Si(100)-(2×1), with one NH2 and one H on each dimer, and every NH2 on the same side of the row, surface N atom (bonded to 2 H and Si, and to Zr of the adsorbate; 0.1 Å below the adsorbate-free surface's top heavy atom) beside intact adsorbed Zr(NMe2)4, coverage 0.85 per nm²
functional: r²SCAN+rVV10
d_N-H: 1.02 angstrom
d_N-Si: 1.80 angstrom
length of the N-Zr bond to the adsorbed species: 2.59 angstrom

cleavage of the Si–Si bond in the Si cluster model SiH2(OH)-SiH3 by aqueous NH2O⁻, extra explicit waters: 3, etchant: 1 M, mechanism: associative
functional: ωB97M-V/C-PCM//B3LYP-D4
remark: this method missed its lab check
Gibbs free energy barrier at 25 °C (largest rise from the reactants or any preceding minimum): 30.3 kJ/mol
base-10 logarithm of the per-bond Eyring rate in s⁻¹ at 25 °C and an etchant concentration of 1 mol L⁻¹: 7.5

bare Mo(110), band of the symmetric Mo-F stretch of F bonded to three Mo (3 modes per cell) at the reacting site after the step WF4* → WF3* + F* (earlier: WF6 dissociates at its bond to F, then the fragment gives F to the face), 1.1 nm² cell
functional: GGA-PBEsol
remark: not checked against measurements; the product may have lower forms
infrared intensity per cell for polarization perpendicular to the surface: 7.4 km/mol

amorphous In-Ga-Zn oxide (In:Ga:Zn = 3:2:1), Ga atom (with a share of the trapped electrons; neighbours O at 1.83, 1.89 and 1.91 Å; nearest metal Ga at 2.44 Å; 1.66 Å from the defect) at an O vacancy (charge 0; the missing O was bonded to 2 In and 2 Ga; nearest metals Ga at 1.7 Å, Ga at 1.8 Å, In at 2.0 Å, In at 2.4 Å and In at 3.5 Å)
functional: r²SCAN
remark: such values missed their lab check; a learned potential made the glass; includes a lasting rearrangement of the glass
⁷¹Ga C_Q: 20.5 MHz
quadrupolar asymmetry: 0.20

β-Si3N4(0001) with 6.0 NH2 and 6.0 NH per nm², etch step (*N)2(*NH)Si(NH2) + HCl(g) + H2O(g) → (*N)2(*NH)SiCl + H2O(g) + NH3(g) (HCl replacing NH2, with H2O as the proton's relay), 1.50 nm² cell
functional: RPBE//r²SCAN+rVV10
remark: not checked against measurements; a proton is already shared or passed in the adsorbed state
E_coads of both molecules before reaction (negative if bound): -0.98 eV

parallel-stacked bilayer ZnI2 of CdI2 type with AbC–BcA layer sequence, atomic planes listed from the bottom, A/B/C for anions and a/b/c for cations
functional: rev-vdW-DF2 with spin-orbit coupling
remark: not checked against measurements
zone-center VBM energy with the top-side vacuum level set to zero: -5.870 eV
contribution of layer 1 from the bottom to the valence band maximum: 50 %
contribution of layer 2 from the bottom to the valence band maximum: 50 %
E_CBM at M w.r.t. the vacuum above the top surface: -4.449 eV
layer 1 character of the conduction-band minimum (bottom layer = 1): 50 %
layer 2 character of the conduction-band minimum (bottom layer = 1): 50 %

reaction Al(CH3CH(CH2)CH3)3Cl* + Ni(tmeda)Cl* → Ni(CH3CH(CH2)CH3)(tmeda)Cl* + Al(CH3CH(CH2)CH3)2Cl* on Al-terminated Ni2Al3(10-11), tmeda: tetramethylethylenediamine
functional: RPBE//rev-vdW-DF2
remark: this method puts whole depositions too far uphill
reaction energy for separately adsorbed reactants and products: 2.61 eV

ZrSi2 in Cmcm, one O atom captured by the Si monovacancy, energetically preferred site on the Si sublattice
functional: r²SCAN
remark: not checked against measurements
log10 of the vacancy concentration per host atom required to trap 50% of the O at 100 °C: -15.5
log10 of the vacancy concentration per host atom required to trap 50% of the O at 400 °C: -8.8
log10 of the vacancy concentration per host atom required to trap 50% of the O at 800 °C: -5.7

the gas-phase dissociation Ti(SiMe3)(OMe)3⁻ → Ti(SiMe3)(OMe)2⁻ + OCH3
functional: ωB97M-V//ωB97X-D3(BJ)
remark: not checked against measurements
ΔE of dissociation at 0 K: 4.31 eV

rutile TiO2, substitutional rhodium impurity at the titanium site, charge 0, spin 1/2, about C2h symmetry, nucleus: O with 3 Ti at 1.94 to 1.98 Å, 4.08 Å from the atom with the most spin, mean of 4 alike, the lower in isotropic coupling's size of 2 such
functional: HSE
¹⁷O principal hyperfine coupling constant (smallest in magnitude): 0.10 MHz
¹⁷O HFC principal value Aii (second largest in magnitude): 0.12 MHz
largest-magnitude principal value of the ¹⁷O hyperfine tensor: -1.73 MHz
core-polarization contribution to the ¹⁷O isotropic hyperfine coupling constant: 0.41 MHz

non-crystalline In-Zn oxide of metal composition In:Zn = 1:2, O atom (bonded to 2 In and 2 Zn; 3.74 Å from the defect) at an O vacancy holding two H (charge +2; as one H on metal and a hydroxyl; the missing O was bonded to 1 In and 3 Zn; nearest metals Zn at 1.9 Å, Zn at 2.0 Å, In at 2.2 Å, Zn at 2.2 Å and Zn at 2.8 Å)
functional: LAK on r²SCAN geometries
remark: such values missed their lab check; a learned potential made the glass
C_Q(¹⁷O): -1.90 MHz

Mg_5 on hydroxylated m-HfO2(-111) (2.3 terminal and 2.3 bridging OH groups per nm²), lowest-energy structure lying parallel to the surface
functional: r²SCAN+rVV10
min. d(Mg–Mg), intracluster: 2.88 angstrom
d_min(O_surf): 1.99 angstrom
μ_spin(cluster), Hirshfeld: 0.0 μB
E_adh (vs. isolated cluster at its as-adsorbed geometry, positive if bound): 4.73 eV

Zr2Al2O7 in the amorphous state, one H2 molecule, bottleneck of one cell, d(center–nearest atom) = 1.78 Å in the unperturbed host, guest–host d_min = 1.82 Å for H···O
functional: transition-state theory on r²SCAN+rVV10
remark: not checked against measurements; a learned potential made the glass; for the intact gas, which may also react with the glass; the gas only turns or shifts at the saddle; uncertain by an order of magnitude or more; a real film may be far more permeable
cell-specific log10 permeability (mol/(m s Pa), dilute gas, T = 25 °C): -55.2
cell-specific log10 permeability (mol/(m s Pa), dilute gas, T = 200 °C): -39.9
cell-specific log10 permeability (mol/(m s Pa), dilute gas, T = 400 °C): -32.2

the aqueous equilibrium [Cu(C3H4N2)2]⁺ + C3H4N2 ⇌ [Cu(C3H4N2)3]⁺, ligand, in any protonation state: imidazole
functional: ωB97M-V/SMD//B3LYP-D4 with 12 explicit outer waters
remark: this method missed its lab check; the method's mean absolute error on like measurements is 2.5 log units
log10 of the complex formation constant at 25 °C: 2.3
ΔrG° at 25 °C: -13.3 kJ/mol

As on a Si site at the Si-terminated NiSi2(111)/N-terminated TiN(111) coincidence interface, A = 0.88 nm² per solute, coincidence lattice of 7:12 surface meshes, azimuthal rotation 10.9°, TiN strained by -2.8% and -2.8%
functional: GGA-PBEsol
remark: the same calculation in r2SCAN missed its lab check; an idealized interface, with no sites tried inside the TiN; the conductor would break within itself first; the fracture surfaces are metastable
Rice-Wang ΔW_sep per solute, solute retained on the cleaved NiSi2 surface (< 0 embrittling): -1.23 eV

amorphous In-Zn oxide (In:Zn = 1:5), Zn atom (bonded to 4 O; 3.90 Å from the defect) at an O vacancy holding one H (charge -1; as H on metal; the missing O was bonded to 1 In and 3 Zn; nearest metals Zn at 1.6 Å, Zn at 1.9 Å, In at 2.1 Å, Zn at 2.5 Å and Zn at 3.1 Å)
functional: HSE06 on r²SCAN geometries
remark: such values missed their lab check; a learned potential made the glass; it may ionize in a larger cell; metals trap two of the electrons, and in HSE06 such forms are almost never as stable as charge +1
⁶⁷Zn quadrupolar coupling constant C_Q: 24.2 MHz